{"formula": "ScAgHf2O6", "sg": "I-42m", "xc": "PBEsol", "crystallographic density D_x [g cm⁻³]": 8.280, "average nearest-neighbor distance [Å]": 2.129, "a-axis lattice constant [Å]": 5.441, "lattice parameter c [Å]": 8.208, "average of the 6 shortest interatomic distances from the Hf site [Å]": 2.057}
{"formula": "Ga7P4As3", "sg": "R3", "case": "+1% biaxial strain in the (0001) plane, other dimensions held", "xc": "PBEsol", "lowest q = 0 optical phonon frequency ν_opt (minus sign if imaginary) [cm^-1]": 85.81}
{"formula": "orthorhombic Be7HgSe6Te2", "sg": "Amm2", "xc": "PET-OMAD-S (machine-learned potential)", "remark": "without LO-TO splitting", "ω_max(Γ) [cm^-1]": 563}
{"formula": "gamma-silicon nitride", "sg": "Fd-3m", "case": "under an applied pressure of 1.5 GPa", "lab value": "Si3N4 (amorphous) at ambient pressure: static permittivity = 7.5", "xc": "PBEsol", "ε_s": 12.4}
{"formula": "hcp palladium", "sg": "P63/mmc", "xc": "GFN1-xTB (tight binding)", "remark": "without LO-TO splitting", "ω_max(Γ) [cm^-1]": 181}
{"formula": "monoclinic Sr2ZrRuO6", "sg": "C2/m", "xc": "PBEsol", "formation enthalpy [eV per atom]": -2.66}
{"formula": "Zn2SeTe", "sg": "Pmn21", "xc": "r2SCAN", "average volume per atom [A^3/atom]": 25.6}
{"formula": "rhombohedral LiScTe2", "sg": "R-3m", "xc": "PET-OMat-S (machine-learned potential)", "bulk modulus B [GPa]": 35}